{"formula": "MnFe2Pt", "sg": "Pmm2, #25", "case": "+1% equibiaxial strain in (100)", "xc": "r2SCAN", "magnetic moment per atom [μ_B/atom]": 2.51}
{"formula": "PtNi3", "sg": "Pmmm, #47", "case": "ε = +2.4% along [010], all other strain components zero", "xc": "WC", "magnetic moment per atom [μ_B/atom]": 0.59, "experiment": "unstrained Ni0.75Pt0.25 (alloy): saturation moment per atom 0.44 μB"}
{"formula": "Mo4AlS8", "sg": "F-43m", "case": "-0.75% biaxial strain in the (001) plane", "xc": "LDA", "magnetic moment per atom [μ_B/atom]": 0.00}
{"formula": "WTiS2Te2", "sg": "P-6m2, #187", "xc": "PBEsol", "magnetic moment per atom [μ_B/atom]": 0.00}